First-principles data

amorphous SiO2 with 4.1 OH per nm², reaction O-SiH2Me* + H2O → O-SiHMe(OH)* + H2 (co-reactant's ligand exchange; following O-H* + SiH3Me → O-SiH2Me* + H2; the grafted Si is bonded to one O of the surface), 1.45 nm² cell; transition-state theory on HSE06-D3(BJ)//r2SCAN+rVV10 with a ωB97M-V cluster correction (remark: r2SCAN+rVV10 missed its lab check on barriers; one patch of a glass that a learned potential made); decadic logarithm of the unimolecular rate constant (s⁻¹) for reaction of the adsorbed complex at 300 °C -0.9; decadic logarithm of the unimolecular rate constant (s⁻¹) for reaction of the adsorbed complex at 400 °C 0.8
cubic Y2O3 [Ia-3], Ca on Y's site, charge 0, spin 1/2, on the Y site with 6 O at a mean 2.28 Å, about C1 symmetry, nucleus: Y with 6 O at 2.17 to 2.53 Å, 2.53 Å from the atom with the most spin; r2SCAN on HSE06 geometries (remark: a lower, rearranged state exists); net spin within the atom's Voronoi cell -0.004 electrons
MoP [P-6m2], C trapped at a vacancy of Mo, C next to 3 P and 1 Mo; r²SCAN (remark: rough, from a coarse k-mesh); relaxation volume -0.3 Å3
wurtzite gallium nitride [P6₃mc], Ge–N complex (Ge_Ga–Nᵢ), charge +1, spin 1/2, about C1 symmetry, nucleus: Ga with 4 N at 1.91 to 1.94 Å, 2.64 Å from the atom with the most spin; PBEsol on HSE06 geometries (remark: the isotropic part lacks core polarization); A_iso(⁶⁹Ga) 68.1 MHz; dipolar hyperfine coupling T(⁶⁹Ga) (A∥ = A_iso + 2T) 11.3 MHz
the aqueous cleavage of the Ti-N bond of Ti(OH)3-NH2 (a cluster model of the oxidised surface of a nitride of Ti) by HF, 3 further explicit waters, etchant at 1 mol/L, a path on which the metal first binds the new group; r2SCAN-D4/SMD//B3LYP-D4 (remark: this method missed its lab check; includes the metal's uptake of water; the metal may hold too few waters); G(TS1) − G(separated reactants) for Ti–F formation at 25 °C -2.1 kJ/mol
hexagonal AlTi₂C [P6₃/mmc], Mₙ₊₁AXₙ structure, (0001) plane sheared along [1-100], remaining stresses relaxed to zero; r²SCAN; strain energy at 12.2% shear strain 66.0 meV per atom; strain energy at 12.7% shear strain 69.7 meV per atom; strain energy at 13.1% shear strain 73.3 meV per atom; strain energy at 14% shear strain 80.1 meV per atom
substrate-free single-layer h-BN, recoil ejection of B from the surface, kick 25° from the outward normal at a random open azimuth to the outermost B, which has 3 B-N bonds to the surface, 4.06 nm² cell at 0 K; r²SCAN (remark: not checked against measurements); energy required to fully detach neutral B without re-optimisation of any atomic positions 16.90 eV
clean (111) surface of iridium, band of the skeletal bend at CH bonded to two C, Ir and Pt (the higher in wavenumber of 2 such; one mode per cell) at the reacting site after the step Pt(MeCp)Me3 → C9H15Pt* + H* (Pt(MeCp)Me3 dissociates at a C-H bond of the ring's methyl), computational cell 1.0 nm² in area; GGA-PBEsol (remark: such values missed their lab check in r2SCAN+rVV10; the product may have lower forms); harmonic wavenumber 871 cm-1
B4 zinc oxide, Ag–Al complex (Ag_Zn–Al_Zn), charge 0, C1 symmetry, local vibrational mode: the 8th highest of 8, in a phonon gap; r²SCAN (remark: its lab check passed, but had no case like this); harmonic wavenumber 282 cm-1; ω_harm (¹⁶O→¹⁸O, one O at 1.75 Å from defect Al) 277 cm-1
aqueous cleavage of the Si-C bond of Si(OH)2F-CH2SiH3 (a cluster model of SiC or SiCO) by F⁻ with NH4⁺, 3 extra explicit H2O, [preassociated etchant] = 1 M, associative mechanism; ωB97M-V/SMD//B3LYP-D4 (remark: this method missed its lab check); gas-phase electronic energy component of the Gibbs free energy of activation at 25 °C 25.2 kJ/mol; continuum solvation contribution to the Gibbs energy of activation at 25 °C 61.1 kJ/mol; ZPE correction to the activation free energy at 25 °C 4.6 kJ/mol; thermal enthalpy contribution to ΔG‡ at 25 °C -2.0 kJ/mol; entropic contribution (−TΔS‡) to the Gibbs free energy of activation at 25 °C 59.7 kJ/mol
ferroelectric orthorhombic (Pca2_1) Hf₀.₅Zr₀.₅O₂(111) sandwiched between short-circuited Pt(111) electrodes, 6 cation planes thick, ordered alloy, fcc Pt strained to fit the film, abrupt single-domain model, polarization counted from cubic fluorite, with 1/2 N added for each outermost cation at its top interface, polarized away from the top interface, at the interface that the polarization points toward; r2SCAN+rVV10 (remark: not checked against measurements; an electrode reconstructed); interlayer spacing between the last cation layer of the film and the first electrode layer 2.77 Å; vertical buckling in the electrode's terminating layer at the interface 0.32 Å; Bader charge per unit area of the electrode half nearer the interface -1.53 e/nm²; average atoms-in-molecules (AIM) charge q(O) of the film's outermost oxygen -1.22 e; largest outward offset of the film's O from its terminal cation layer 0.84 Å
pseudomorphic Si₀.₅Ge₀.₅ layer on the Si(001) substrate, Ge atom (bonded to 1 Si at 2.42 Å and 2 Ge at 2.48 to 2.53 Å; 2.0 Å from the defect's centre; 1.8 Å into the Si0.5Ge0.5 from the interface) at a Si vacancy (charge -2; 0.7 Å into the Si0.5Ge0.5 from the interface) in a stack; r2SCAN ΔSCF on HSE06 geometries (remark: atoms' shifts narrowly missed their lab check; one small model of the interface; not converged with the cell's size); Ge 2p CLS vs. the mean BE in the defect-free Si₀.₅Ge₀.₅ interior -1.00 eV